Computed values

r2SCAN run on Lu2WO6 (P2/c) finished: lattice thermal conductivity in its best direction at 300 K by the Boltzmann equation in r2SCAN = 5.67 W/(m K)
r2SCAN run on half-Heusler titanium nickel tin, temperature: 300, grain: 1 finished: lattice thermal conductivity in its best direction at 300 K by the Boltzmann equation in r2SCAN = 17.69 W/(m K), mean lattice thermal conductivity with one isotope of each element at 300 K by the Boltzmann equation in r2SCAN = 18.70 W/(m K), share of the heat-carrying phonons' scattering that is by four-phonon collisions at 300 K by the Boltzmann equation in r2SCAN = 3.2 %, free path beyond which half of the heat is carried at 300 K by the Boltzmann equation in r2SCAN = 102.9 nm, lattice thermal conductivity along a at 300 K by the Boltzmann equation in r2SCAN = 17.69 W/(m K), lattice thermal conductivity along b at 300 K by the Boltzmann equation in r2SCAN = 17.69 W/(m K); vs measured: thermal conductivity 9.3 W/(m K) (half-Heusler, 298 K)